InP3O9 in Cc, +0.8% biaxial strain in the (001) plane by PBE => largest P–ligand distance in the first coordination shell 1.614 Å, (001) out-of-plane strain -0.557 %
Ag3 Co2 Cu1 in P2/m by LDA (remark: doubtful: it includes the strain energy of another functional's geometry) => enthalpy of formation 0.4 eV/atom
Ge1 N8 Si4 Ti1 in I$\bar{4}$ by PET-OMat-S (machine-learned potential) (remark: without LO-TO splitting) => highest optical phonon frequency at Γ 882 cm^-1
KLaTi2O6 in Fm-3m, on the lattice of KLaHf2O6 by PBE (remark: doubtful) => hole eff. mass (directional harmonic avg.) 1.427 m₀
Pb1 Se1 Sn1 Te1 in R3m, [0001] axis strained uniaxially by -1.2% by LDA => strain energy E$_{s}$ 0.589 meV/atom, uniaxial stress (tension positive) -0.558 GPa
Ti3W3Al2C4 in P-3m1 by rev-vdW-DF2 => cell volume per atom 12 Å³/atom
C2 Si1 Sn1 in P3m1, ε$_{biax}$ = +2.4% in the (0001) plane by PBEsol => theoretical band gap 1.0 eV
Al1 As2 In2 Sb1 in Imm2, [001] axis strained uniaxially by +1.2% by r²SCAN => theoretical band gap 0.3 eV
Al2AsP in R3m by LDA => D$_{calc}$ 3.118 g cm⁻³, mean NN distance 2.380 Å
MnP-type FeP in Pnma, ε$_{biax}$ = -1% in the (010) plane by PBEsol => largest single-site spin moment (m$_{max}$) 0.663 μB [measured: unstrained FeP (MnP type, Pnma): ordered moment 0.41 μB (for Fe, double helix)]
B2NAs in Pm by LDA => DOS near E$_{F}$ (about ±0.4 eV) 0.136 states/eV per atom
Se4 Ti1 Zr1 in I$\bar{4}$m2, [100] axis strained uniaxially by +1.5% by PBEsol (remark: doubtful) => DOS near E$_{F}$ (about ±0.2 eV) 0.239 states/eV per atom
Ta2V3Si3C in P63/mcm by PBE => cell length a 7.238 Å, cell parameter along the c axis 5.366 Å
Al1 N2 W1 in Imm2 by PET-OMat-S (machine-learned potential) => polycrystalline shear modulus in the Voigt-Reuss-Hill approximation 136.8 GPa, VRH-averaged elastic modulus E 351.3 GPa, polycrystalline Poisson's ratio ν (Hill average) 0.284, longitudinal sound velocity v$_{l}$ (polycrystalline) 6.638 km s⁻¹, polycrystalline transverse sound velocity 3.647 km s⁻¹, Debye temperature Θ$_{D}$ from the average sound velocity 568.8 K
Sb2 Se3, 2D slab by HSE06@PBE => ionization energy 5.8 eV
Heusler Rh2CuSn in Fm-3m by r²SCAN => DOS near E$_{F}$ (about ±0.2 eV) 0.384 states/eV per atom, mean Fermi speed 5.346 10⁵ m/s
N2 O1 Si1 Ti1 in Cm by PBE => theoretical lowest direct bandgap 2.064 eV
Al2 As3 In1 in P3m1, cell parameters taken from InAl$_{2}$Sb$_{3}$ by r²SCAN => B$_{0}$ 17 GPa
Al1 N2 Y1 in R$\bar{3}$m by PBEsol (remark: doubtful: the gap is so narrow that the bands may be inverted) => electron effective mass m* 0.27 m₀
Nb1 O8 V2 W1 in Cmm2, ε$_{biax}$ = -1.2% in the (100) plane by PBE => DOS near E$_{F}$ (about ±0.4 eV) 0.403 states/eV per atom, near-E$_{F}$ spin polarization 9.63 %, largest single-site spin moment (m$_{max}$) 1.341 μB
C6 Ta5 Zr1 in P$\bar{3}$m1, biaxially strained by -3% in the (0001) plane, cell otherwise fixed by r²SCAN => DOS near E$_{F}$ (about ±0.4 eV) 0.271 states/eV per atom, strain energy E$_{s}$ 52.73 meV/atom, average in-plane stress (σ$_{xx}$ + σ$_{yy}$)/2 (tensile > 0) -26.20 GPa
Na1 O3 in I4/mcm by SevenNet-l3i5 (machine-learned potential) (remark: without LO-TO splitting) => highest optical phonon frequency at Γ 1080 cm^-1
hexagonal BN, [1$\bar{1}$00] axis strained uniaxially by +1.5% by GFN1-xTB (tight binding) => strain energy E$_{s}$ 4.894 meV/atom, uniaxial stress (tension positive) 11.32 GPa
Ba1 O6 Pb1 Zr2 in Pmm2 by PBEsol (remark: doubtful) => hole eff. mass (directional harmonic avg.) 1.652 m₀